{"formula": "monoclinic ZrO2", "sg": "P21/c", "case": "Mg on Zr's site, in its lowest form at each charge", "xc": "hybrid DFT (HSE06)", "remark": "not checked against measurements", "CTL (0/-2) referenced to the valence band edge, cell volume changed hydrostatically by -1.5% [eV]": 1.408, "CTL (0/-2) referenced to the valence band edge, cell volume changed hydrostatically by +1.5% [eV]": 1.377, "Fermi level above EV at which the stable charge state changes between 0 and -2, with -2% biaxial strain in the (001) plane [eV]": 1.536, "Fermi level above EV at which the stable charge state changes between 0 and -2, with +2% biaxial strain in the (001) plane [eV]": 1.323, "ε(0/-2) − E_VBM under [100] uniaxial stress at -1% strain [eV]": 1.414, "ε(0/-2) − E_VBM under [100] uniaxial stress at +1% strain [eV]": 1.367}
{"formula": "Ge", "case": "Cr on a lattice site, ground-state configuration in each charge state", "xc": "hybrid DFT (HSE06)", "CTL (0/-1) referenced to the valence band edge, cell volume changed hydrostatically by -1.5% [eV]": 0.391, "CTL (0/-1) referenced to the valence band edge, cell volume changed hydrostatically by +1.5% [eV]": 0.384, "ε(0/-1) − E_VBM at -2% (001) biaxial strain, lowest-energy orientation [eV]": 0.151, "ε(0/-1) − E_VBM at +2% (001) biaxial strain, lowest-energy orientation [eV]": 0.131, "(0/-1) charge transition level above the VBM at -1% strain under uniaxial stress along [110], most favorable defect orientation [eV]": 0.294, "(0/-1) charge transition level above the VBM at +1% strain under uniaxial stress along [110], most favorable defect orientation [eV]": 0.279}